Calculated properties

Formula & Symmetry & Case & Functional & Remark & Substitution energy E_sub [eV] \\
\hline
LaPd2Al4Si & P4/nmm & Ga substituting for Si, 1 in 4 & OFR2 & doubtful: it includes the strain energy of another functional's geometry & 0.29 \\
Pt2Ge & I4/mmm & Sb substituting for Ge, 1 in 8 & SCAN+rVV10 & doubtful: it includes the strain energy of another functional's geometry & 0.77 \\
Ba2GeAs2 & P21/c & sulfur substituting for arsenic (S_As) (site 2 of 2), substituted fraction x = 1/16 & AM05 & doubtful: it includes the strain energy of another functional's geometry & -0.71 \\
Mn5Si3-type Zr5Si3 & P63/mcm & tin substituting for silicon (Sn_Si), substituted fraction x = 1/12 & r2SCAN meta-GGA & - & 0.94 \\
CdSnPAs & I212121 & antimony substituting for arsenic (Sb_As), substituted fraction x = 1/8 & HSE06 hybrid DFT & - & 0.45 \\
MgTi2Sn & P4/mmm & lead substituting for magnesium (Pb_Mg), substituted fraction x = 1/8 & r2SCAN meta-GGA & - & 0.33 \\
MgHfN2 & I41/amd & zinc substituting for magnesium (Zn_Mg), substituted fraction x = 1/8 & vdW-DF2 & doubtful: it includes the strain energy of another functional's geometry & 2.27 \\
ZrPdAs & P31m & Hf substituting for Zr, 1 in 9 & PET-OMat-S (machine-learned potential) & - & 0.39 \\
LaCoSi3 & I4mm & strontium substituting for lanthanum (Sr_La), substituted fraction x = 1/5 & TM & doubtful: it includes the strain energy of another functional's geometry & 1.38 \\
BaVO3Cl & Pnma & S substituting for O (2-fold site), 1 in 24 & DFT-LDA & doubtful: it includes the strain energy of another functional's geometry & 3.31 \\
Ti3IrO & I4/mcm & iron substituting for iridium (Fe_Ir), substituted fraction x = 1/8 & r2SCAN meta-GGA & - & 2.28 \\
Pd3NiSi4 & Pm & germanium substituting for silicon (Ge_Si) (site 2 of 4), substituted fraction x = 1/16 & DFT (PBEsol) & - & 0.31 \\
chalcopyrite copper indium ditelluride & - & lead substituting for copper (Pb_Cu), substituted fraction x = 1/8 & PET-OMat-S (machine-learned potential) & - & 0.71 \\
VNbO4 & P2/c & sulfur substituting for oxygen (S_O) (next to 2 Nb and 1 V), substituted fraction x = 1/16 & r2SCAN meta-GGA & - & 4.14 \\
SnGeBi2Te5 & R3m & Cl substituting for Te (next to 6 Bi), 1 in 20 & optB88-vdW & doubtful: it includes the strain energy of another functional's geometry & -0.66 \\
SrCa2Cu9 & C2/m & Ag substituting for Cu (site 2 of 3), 1 in 27 & HSE06 hybrid DFT & - & -0.03 \\
CrSnO2 & P63/mmc & lead substituting for tin (Pb_Sn), substituted fraction x = 1/8 & DFT (PBEsol) & - & 0.46 \\
YSc2N3 & Cmcm & C substituting for N (next to 4 Sc and 1 Y), 1 in 18 & r²SCAN+SOC & - & 4.40 \\
BaIr2In9 & P6/mmm & iron substituting for iridium (Fe_Ir), substituted fraction x = 1/4 & DFT (PBEsol) & - & 0.87 \\
chalcopyrite-type zinc tin antimonide & - & phosphorus substituting for tin (P_Sn), substituted fraction x = 1/8 & SevenNet-l3i5+D3(BJ) (machine-learned potential) & - & 0.60 \\
MnPtCu2 & P4/mmm & Zn substituting for Pt, 1 in 8 & SevenNet-l3i5 (machine-learned potential) & - & 0.45 \\
BaPd2Al9 & P6/mmm & Ni substituting for Pd, 1 in 4 & BLYP & doubtful: it includes the strain energy of another functional's geometry & 0.09 \\
CsRbTe & P4/nmm & antimony substituting for tellurium (Sb_Te), substituted fraction x = 1/8 & r²SCAN+D4 & doubtful: the run may have ended in a false, metastable or unconverged electronic or spin state & 2.75 \\
MgHg2ZnS4 & R3m & gold substituting for zinc (Au_Zn), substituted fraction x = 1/4 & HSE06 hybrid DFT & doubtful: it includes the strain energy of another functional's geometry & 2.97 \\
TaNbMo6 & P4/mmm & tungsten substituting for niobium (W_Nb), substituted fraction x = 1/4 & vdW-DF-cx & doubtful: it includes the strain energy of another functional's geometry & 0.21 \\
Sc9ZrIn2 & P4/mmm & hafnium substituting for scandium (Hf_Sc) (site 1 of 4), substituted fraction x = 1/18 & DFT (PBEsol) & - & 0.02 \\
Sc2InN3 & Pmmm & zinc substituting for indium (Zn_In), substituted fraction x = 1/4 & r²SCAN+rVV10 & - & 1.17 \\
cobalt phosphoselenide & P21/c & sulfur substituting for phosphorus (S_P), substituted fraction x = 1/8 & r2SCAN meta-GGA & - & 0.61 \\
Hf3Pd4Bi2Sb2 & Fmm2 & tantalum substituting for hafnium (Ta_Hf) (site 2 of 2), substituted fraction x = 1/9 & GAM & doubtful: it includes the strain energy of another functional's geometry & 2.21 \\
MgZn2Te3 & P21 & cadmium substituting for zinc (Cd_Zn) (site 1 of 2), substituted fraction x = 1/8 & DFT-LDA & doubtful: it includes the strain energy of another functional's geometry & 0.13 \\
Ag4Al5 & C2/m & lead substituting for silver (Pb_Ag) (next to 5 Ag and 7 Al), substituted fraction x = 1/12 & OFR2 & doubtful: it includes the strain energy of another functional's geometry & 1.06 \\
Cu3Sn & P63/mmc & beryllium substituting for tin (Be_Sn), substituted fraction x = 1/6 & r2SCAN meta-GGA & - & 0.41 \\